crystal & space group & case & theory & remark & result \\
\hline
MeOH adsorbed on α-quartz SiO2(0001) with 9.7 geminal silanols per nm² & - & coverage 0.70 per nm², intact & CCSD(T)-corrected RPA+rSE//r²SCAN+rVV10 & this method missed its lab check & electronic adsorption energy ΔE$_{ads}$, exothermic negative -0.55 eV \\
regular Si-Si bond near the SiO$_{2}$/Si$_{0.5}$Ge$_{0.5}$(001) interface with Si$_{0.5}$Ge$_{0.5}$ strained to Si & - & 1.6 Å into the Si0.5Ge0.5 from interface 1, total charge 0, reaction: Si-Si + H2 → Si-H + H-Si & DFT (r2SCAN) & one path at one site in one model; not checked against measurements & saddle-point energy relative to the neutral site and H$_{2}$ at infinite separation 2.36 eV; relative energy of the final state (zero: separated neutral site and H$_{2}$ gas molecule) 0.79 eV \\
reaction 3 MoO2I2(g) → Mo(s) + 2 MoOI3(g) + 2 O2(g) & - & - & CCSD(T) with measured sublimation enthalpies & - & reaction enthalpy at 298 K 9.09 eV \\
low-density a-InGaZnO$_{4}$ (ρ = 5.24 g/cm³) & - & O atom (bonded to 2 In and 1 Zn; 4.00 Å from the defect) at an O vacancy holding two H (charge +2; as one H on metal and a hydroxyl; the missing O was bonded to 2 Ga and 1 Zn; nearest metals Ga at 1.8 Å, Zn at 2.0 Å, Ga at 2.7 Å, Zn at 3.1 Å and Zn at 3.6 Å) & DFT (r2SCAN) & such values missed their lab check; a learned potential made the glass & ¹⁷O quadrupole coupling C_Q (eQV_zz/h) -2.93 MHz; quadrupolar asymmetry parameter η$_{Q}$ 0.86 \\
bare Ru(0001) slab & - & C atom (in C2H6N; bonded to 3 H and N; one of 2 alike) of the adsorbed product of the step Hf(NMe2)4 → Hf(NMe2)3* + NMe2*, adsorbate coverage of 0.99 per nm² & r²SCAN+rVV10 & the product may have lower forms & C-H bond distance 1.10 Å; C-N bond distance 1.46 Å; vertical position with respect to the top non-H surface atom prior to adsorption 2.7 Å \\
W(110) (clean surface) & - & reaction Ru(EtCp)2 → C14H17Ru* + H* (by C-H scission; Ru(EtCp)2 = bis(ethylcyclopentadienyl)ruthenium) at a full inhibitor layer of butanal (bound by butanal → C4H7O* + ½ H2; 4.0 per nm²), simulation cell cross-section 1.48 nm² & r²SCAN+rVV10 & - & QTAIM charge of the reacting W atom at the transition state 0.27 e; QTAIM charge of the reacting C atom at the transition state -0.27 e; QTAIM charge of the reacting H atom at the transition state -0.17 e \\
amorphous-phase Ga$_{2}$O$_{3}$ & - & Ga atom (bonded to 4 O; 3.42 Å from the defect) at an O vacancy holding two H (charge +2; as one H on metal and a hydroxyl; the missing O was bonded to 3 Ga; nearest metals Ga at 1.8 Å, Ga at 1.8 Å, Ga at 2.6 Å, Ga at 3.1 Å and Ga at 3.5 Å) & HSE06 on r²SCAN geometries & such values missed their lab check; a learned potential made the glass & C_Q(⁷¹Ga) -22.6 MHz \\
AlN(10-10), with one F on each top Al and one H on each top N & - & etch step *NH + HF(g) → F (on 1 Al) + *NH-H (HF splitting its H-F bond), 0.93 nm² cell & HSE06-D3(BJ)//r²SCAN+rVV10 & the product has a lower form & theoretical energy gap E$_{g}$ of the thin slab with its surface states after reaction, before product desorption 6.04 eV \\
ferroelectric Pca2_1 Hf$_{0.5}$Zr$_{0.5}$O$_{2}$(001) film sandwiched between Mo(110) electrodes under short-circuit conditions & - & 8 cation planes thick, ordered alloy, bcc Mo strained to fit the film, abrupt single-domain model, polarization counted from cubic fluorite, with W in place of all the outermost cations and 1 O added for each outermost cation at its top interface, polarized away from the top interface & LDA on r²SCAN+rVV10 geometries & not checked against measurements; the film became distorted at an interface & out-of-plane electric field in the film (negative when opposite to the polarization) -4.0 MV/cm \\
gaseous RuI2(CO) & - & name: carbonyldiiodoruthenium & ωB97M-V//ωB97X-D3(BJ) & not checked against measurements; a ground state's spin is unsure & adiabatic ionization potential 8.71 eV \\
diamond cubic Si & - & substitutional silver dopant next to the hydrogen interstitial, charge -1, spin 1/2, about Cs symmetry, nucleus: Si with 4 Si at 2.35 to 2.36 Å, 3.8 Å from the atom with the most spin, mean of 2 alike, the higher in axial coupling's size of 2 such & DD-PBE0 on HSE06 geometries & not fully relaxed & Voronoi spin population of the atom 0.016 electrons \\
hydroxylated monoclinic HfO$_{2}$($\bar{1}$11) surface (2.3 terminal OH/nm², 2.3 bridging OH/nm²) & - & C atom (bonded to H, O and C, and to O of the surface) of intact adsorbed MeCHO, adsorbate coverage of 0.76 per nm² & r²SCAN ΔSCF on r²SCAN+rVV10 geometries & not checked against measurements; a bond of the surface opens & core-level C 1s binding-energy shift (relative to C bonded to H, O and C in gaseous MeCHO) -1.64 eV; initial-state part of the C 1s shift (relative to C bonded to H, O and C in gaseous MeCHO) 0.42 eV; final-state (screening) part of the C 1s shift (relative to C bonded to H, O and C in gaseous MeCHO) -2.06 eV \\
Ir & Fm$\bar{3}$m & freestanding [111]-oriented nanowire, 0.44 nm in diameter,, periodic cell of 7 atoms, current parallel to the wire, at 300 K & DFT (r2SCAN) & not checked against measurements; magnetic here, unlike the bulk, perhaps spuriously; another spin state competes; gapped, so only thermal carriers conduct and the value is very unsure & G$_{ball}$ 0.102 G₀; specific ballistic conductance G$_{b}$/A 0.0525 ×10¹⁵ S/m²; Sharvin conductance per unit area relative to the bulk value 0.0278; conductivity ratio σ/σ$_{bulk}$ assuming equal, constant relaxation times 0.0038 \\
the reaction Ti(C6H6)* → Ti* + C6H6* on Si-terminated TiSi(210) (axes b < c < a) & - & - & RPBE//rev-vdW-DF2 & no saddle was found on the path & forward barrier on the proposed reaction coordinate, measured from the adsorbed reactant 1.52 eV \\
hydroxylated m-ZrO$_{2}$($\bar{1}$11) with 4.5 × 10¹⁴ bridging OH/cm² & - & reaction Ru(tmm)(CO)3 → Ru(tmm)(CO)2* + CO (Ru(tmm)(CO)3 = tricarbonyl(trimethylenemethane)ruthenium) at a full inhibitor layer of acetylacetone (enol) (bound by Hacac + OH* → C5H7O2* + H2O; 3.0 per nm²), simulation cell cross-section 1.33 nm² & HSE06-D3(BJ)//r²SCAN+rVV10 & not checked against measurements; from a constrained structure, not a true saddle & energy of the transition state with respect to the separated reactants 3.70 eV; reaction barrier from the adsorbed state 4.20 eV; ΔE$_{TS}$ = E$_{TS}$(with inhibitor) − E$_{TS}$(without inhibitor), best site on each surface 2.99 eV \\
diamond (C) & - & substitutional aluminum dopant next to the hydrogen interstitial, lowest-energy configuration for each charge state & DD-r²SCAN & - & lowest principal elastic dipole moment at charge 0 (positive sign: defect expands the lattice) 25.6 eV; second-largest principal component of the elastic dipole tensor for charge state 0 (positive if the defect expands the lattice) 40.2 eV; P$_{1}$ in the 0 charge state (elastic dipole principal values ordered P$_{1}$ ≥ P$_{2}$ ≥ P$_{3}$, positive for dilatation of the crystal) 42.0 eV \\
one Sb atom on free-standing monolayer h-BN with a 21.8° tilt boundary of pentagons and heptagons, with N-N bonds & - & where it lands from above & r²SCAN+rVV10 & - & electrons lost by Sb according to Bader charge analysis 1.13 e; m$_{Hirshfeld}$(Sb) 0.80 μB; total magnetic moment 1 μB; minimum Sb–N separation 2.02 Å \\
isolated neutral Ge–Xe diatomic system & - & xenon projectile, germanium target at rest, energies in the laboratory system, classical scattering by the repulsive branch of the lowest state identified & scalar-relativistic r²SCAN & not checked against measurements & nuclear stopping cross-section S$_{n}$(E) at E = 281 eV 653 eV Å²; nuclear stopping cross-section S$_{n}$(E) at E = 842 eV 1190 eV Å²; nuclear stopping cross-section S$_{n}$(E) at E = 2808 eV 2200 eV Å²; nuclear stopping cross-section S$_{n}$(E) at E = 8423 eV 3440 eV Å² \\
gaseous SiMe2Cl & - & name: chlorodimethylsilicon & CCSD(T)//ωB97X-D3(BJ) & not checked against measurements & IE_v 7.87 eV; adiabatic ionization potential 6.73 eV; electron affinity (vertical) 0.80 eV; negative-ion vertical detachment energy 2.24 eV \\
gaseous RhCp(NMe3)⁻ & - & doublet, anion of: (cyclopentadienyl)(trimethylamine)rhodium & ωB97X-D3(BJ) & a ground state's spin is unsure; the ion is at best metastable & zero-point vibrational energy 5.552 eV \\
an isolated pair of neutral Mo and Os atoms & - & lowest electronic state found, spin-unrestricted & scalar-relativistic r²SCAN & spin-contaminated, so the true ground state's may differ & number of unpaired electrons (n$_{α}$ − n$_{β}$) at r = 0.35 Å 0.00; number of unpaired electrons (n$_{α}$ − n$_{β}$) at r = 0.4 Å 0.00; number of unpaired electrons (n$_{α}$ − n$_{β}$) at r = 0.8 Å 2; number of unpaired electrons (n$_{α}$ − n$_{β}$) at r = 1.2 Å 0.00; number of unpaired electrons (n$_{α}$ − n$_{β}$) at r = 2 Å 2 \\
F-terminated α-Al$_{2}$O$_{3}$(0001) (15.3 F/nm²) & - & reaction Al(HCOO)* + F* + HCOOH(g) → Al(HCOO)2* + HF(g) at a top Al atom (originally bonded to 3 O and 3 F), 1.37 nm^2 surface supercell & RPBE//r²SCAN+rVV10 & not checked against measurements & reaction energy of ligand uptake 1.15 eV \\
TiN(100) (clean surface) & - & reaction MoO2Cl2 → MoO2Cl* + Cl* at a full inhibitor layer of pivalic acid (bound by tBuCOOH → C5H9O2* + ½ H2; 3.9 per nm²), surface cell area 1.78 nm², p = 10 Pa & transition-state theory on optB88-vdW//r²SCAN+rVV10 & not checked against measurements; a product has no bond to the surface, and might desorb; its electronic state is in doubt; the adsorbed precursor is ionized, so this holds only at about one per cell; the product can fall back, so it assumes a further step that takes 1 s; the reference layer relaxed to a lower form; with estimated vibrations & log10 of the net rate per site in s⁻¹ at 250 °C, ignoring competing reactions -21.8; log10 of the net rate per site in s⁻¹ at 400 °C, ignoring competing reactions -20.1; log10 of the net rate per site in s⁻¹ at 550 °C, ignoring competing reactions -19.0 \\
SrTiO$_{3}$ & Pm$\bar{3}$m & cubic perovskite structure, relaxed shear deformation along [1$\bar{1}$0] on (110) & DFT-PBEsol & in r2SCAN the structure is unstable, or nearly so, even before it's strained & Cauchy shear stress at 1.4% shear strain 1.71 GPa; Cauchy shear stress at 3.5% shear strain 4.25 GPa; Cauchy shear stress at 7% shear strain 8.35 GPa; Cauchy shear stress at 10.5% shear strain 12.1 GPa; Cauchy shear stress at 14% shear strain 15.5 GPa; Cauchy shear stress at 17.5% shear strain 18.2 GPa \\